We ran DFT-r2SCAN on monoclinic Mn2S4Ti in No. 8 and found that its bulk over shear modulus is 1.84, its longitudinal sound speed is 5.25 km/s, its transverse sound speed is 2.95 km/s, its mean sound speed is 3.28 km/s, its Debye temperature is 371 K and its minimum lattice thermal conductivity is 0.89 W/(m K).

We ran DFT-r2SCAN on CoRu2Ir9 in P4/mmm (remark: metallic, and in good metals electrons carry most of the heat) and found that its bulk over shear modulus is 1.54, its longitudinal sound speed is 5.74 km/s, its transverse sound speed is 3.38 km/s, its mean sound speed is 3.75 km/s, its Debye temperature is 465 K and its minimum lattice thermal conductivity is 1.2 W/(m K).